First-principles data

Calculations on monoclinic ScCdMgN (space group P2/m) with r2SCAN yield a length of lattice vector a of 5.768 Å, a b lattice parameter of 3.281 Å, a lattice parameter c of 7.851 Å, a theoretical density of 4.499 g/cm³ and a mean NN distance of 2.395 Å.